We ran r2SCAN on a (21-31)-oriented surface of titanium tin oxide (Ti<sub>2</sub>SnO<sub>6</sub>) in P-31m, no. 162 and found that its surface energy per unit area is 1.13 J m⁻².
When HgSH in P2<sub>1</sub>/c, no. 14 is calculated with r²SCAN+rVV10, the calculated band gap is 1.96 eV.
When CdInCrS4 in Imma is calculated with HSE06, the calculated smallest valence-to-conduction band separation at the same k-point is 2.52 eV.
When Cr3Si-type Mo<sub>3</sub>Al is calculated with G0W0@r²SCAN, the hot-electron lifetime at 2 eV (G0W0) is 10.7 fs, the G₀W₀ IMFP for 2 eV electrons is 4.2 nm, the G₀W₀ IMFP for 5 eV electrons is 1.1 nm, the hot-hole lifetime at 2 eV (G0W0) is 11.7 fs and the hole IMFP at 2 eV (G0W0) is 3.6 nm.
When Mn<sub>7</sub>GeN<sub>2</sub> in P4/mmm, no. 123 is calculated with r2SCAN, the volume per atom is 12.7 Å³ per atom.
When samarium magnesium selenide (Sm<sub>2</sub>MgSe<sub>4</sub>) in Fd-3m, no. 227 is calculated with r2SCAN, the incompressibility is 54 GPa.
When tantalum beryllium boride (TaBe<sub>2</sub>B<sub>2</sub>) in I4/mmm, no. 139 is calculated with r2SCAN, the calculated band gap is 0.00 eV.
When Zr2NiGe2 in C2/m is calculated with r2SCAN, the mass density is 7.62 g/cc, the formation energy with respect to competing phases is 18 meV/atom, the cohesive energy of the solid is 5.60 eV atom⁻¹ and the electronic density of states at the Fermi level N(E<sub>F</sub>) is 0.58 per eV per atom.
When a (100)-oriented surface of lanthanum bismuth oxide (La<sub>2</sub>Bi<sub>4</sub>O<sub>9</sub>) in C2, no. 5 is calculated with r²SCAN+rVV10 (remark: may be polar), the surface energy per unit area is 0.80 J m⁻².
When FeCo<sub>5</sub>Ga<sub>2</sub> intermetallic in R-3m, no. 166 is calculated with r2SCAN, the volume per atom is 11.5 Å³ per atom.
When Cd<sub>2</sub>Sn<sub>2</sub>AsP<sub>3</sub> in C2, no. 5 is calculated with r²SCAN+rVV10, the modulus of rigidity is 30 GPa and the Young modulus is 77 GPa.
We ran PBEsol on titanium chromium boride (Ti<sub>2</sub>CrB<sub>2</sub>) in P4/mbm, no. 127 and found that its modulus of rigidity is 180 GPa and its Young modulus is 430 GPa.
When Ca3(AsO4)2 in P21/c is calculated with HSE06, the calculated smallest valence-to-conduction band separation at the same k-point is 5.59 eV.
When a (116)-oriented surface of Mn<sub>3</sub>Co<sub>4</sub>Al intermetallic in I4/mmm, no. 139 is calculated with r2SCAN, the surface energy per unit area is 2.42 J m⁻².
When a (100)-oriented surface of zirconium tantalum carbide (ZrTaC<sub>2</sub>) in I4<sub>1</sub>/amd, no. 141 is calculated with r2SCAN, the surface energy per unit area is 1.60 J m⁻².
When Ti<sub>3</sub>Zn<sub>2</sub>Al<sub>2</sub> intermetallic in Cmmm, no. 65 is calculated with r2SCAN, the hyperbolic bandwidth is 0.00 eV, the CIELAB chroma is 4, the color coordinate L* is 78.2, the a* (redness/greenness) is 0.00, the b* is 4 and the minimum plasma frequency over polarization directions is 1.44 eV.
We ran r²SCAN+U on a (310)-oriented surface of neodymium copper oxide (Nd<sub>4</sub>Cu<sub>2</sub>O<sub>7</sub>) in C2/m, no. 12 and found that its surface energy per unit area is 0.94 J m⁻².
We ran r2SCAN on a (100)-oriented surface of barium zinc oxide (Ba<sub>2</sub>ZnO<sub>3</sub>) in C2/c, no. 15 and found that its surface energy per unit area is 0.72 J m⁻².
We ran HSE06 on CdGeAsP in I2<sub>1</sub>2<sub>1</sub>2<sub>1</sub>, no. 24 and found that its calculated smallest valence-to-conduction band separation at the same k-point is 1.13 eV.
We ran r²SCAN+rVV10 on Ba2ZnIn3 in Cm and found that its modulus of rigidity is 24 GPa and its Young modulus is 58 GPa.
We ran Boltzmann equation in r²SCAN+rVV10 on AgCu2AsTe4 in I-42m and found that its r2SCAN+vdW average phonon linewidth-to-frequency ratio at 300 K is 2.4 %.
We ran HSE06 on potassium phosphide (KP) in P2<sub>1</sub>2<sub>1</sub>2<sub>1</sub>, no. 19 and found that its calculated band gap is 1.76 eV.
We ran PBEsol on V<sub>12</sub>AuGa<sub>3</sub> intermetallic in Pmmm, no. 47 and found that its ΔH<sub>f</sub> is -0.18 eV atom⁻¹.
We ran r²SCAN+DMFT at 600 K with no U on the anions, paramagnetic, from the conductivity under 0.5 eV on scandium titanium nitride (ScTi<sub>3</sub>N<sub>4</sub>) in R-3m, no. 166 (double counting: following, bands: r2scan, kelvin: 600, wavelength: 5000) and found that its DMFT plasma energy from the partial conductivity sum rule with a cutoff of 0.5 eV is 5.99 eV.
We ran r²SCAN with independent particles and HSE06's gap, at 589 nm on Ba2La2Se5 in Cmce and found that its Δn at 589 nm (for hν < direct E<sub>g</sub>) is 0.104 and its index of refraction at λ = 589 nm (if hν is below the direct bandgap) is 2.75.
We ran r²SCAN+U on rubidium chromium uranium oxide (RbCrUO<sub>6</sub>) in P2<sub>1</sub>/c, no. 14 and found that its modulus of rigidity is 21 GPa and its Young modulus is 53 GPa.
We ran r²SCAN+rVV10 on MgZn3O4 in Cm and found that its mass density is 5.04 g/cc, its formation energy with respect to competing phases is 31 meV/atom and its cohesive energy of the solid is 4.26 eV atom⁻¹.
We ran r2SCAN on a (102)-oriented surface of Ba<sub>2</sub>PdGa<sub>7</sub> intermetallic in P4mm, no. 99 and found that its surface energy per unit area is 0.84 J m⁻².
When a (023)-oriented surface of platinum germanide (Pt<sub>5</sub>Ge) in C2/m, no. 12 is calculated with r2SCAN, the surface energy per unit area is 1.44 J m⁻².
When titanium chromium aluminum carbide (TiCr<sub>2</sub>AlC<sub>2</sub>) in P6<sub>3</sub>/mmc, no. 194 is calculated with r2SCAN, the mass density is 5.04 g/cc, the formation energy with respect to competing phases is -8 meV/atom, the cohesive energy of the solid is 5.51 eV atom⁻¹ and the electronic density of states at the Fermi level N(E<sub>F</sub>) is 0.37 per eV per atom. When TiCr2AlC2 (P63/mmc) is measured, the density is 5.04 g/cm³ (ceramic).
We ran r²SCAN+DMFT at 600 K with J = 1.1 eV and a fixed double counting on full-Heusler Co<sub>2</sub>MnGa (j: 1.1, double counting: fixed, bands: r2scan, kelvin: 600) and found that its relative change in ρ at one-tenth of the assumed scattering rate is 16 %, its thermoelectric power factor S²σ of the paramagnetic phase at 600 K from DMFT is 1.2 μW/(cm K²) and its paramagnetic-state electron thermal conductivity at 600 K from dynamical mean-field theory is 9.2 W/(m K).
When La3GaSe6 in Cmc21 is calculated with r2SCAN, the ΔH<sub>f</sub> is -1.94 eV atom⁻¹.